| Formula | Symmetry | System | Theory | Remark | Volume per atom [Å³ per atom] |
|---|---|---|---|---|---|
| KTlCr$_{2}$F$_{6}$ (potassium thallium chromium fluoride) | Fm$\bar{3}$m, no. 225 | ε$_{biax}$ = +2% in the (001) plane | MACE-MPA-0 (machine-learned potential) | doubtful: this method may have relaxed the cell to another structure than the given one | 16.0 |
| InCu$_{3}$O$_{2}$ (indium copper oxide) | R$\bar{3}$m, no. 166 | 7.5 GPa | PBEsol | - | 13.9 |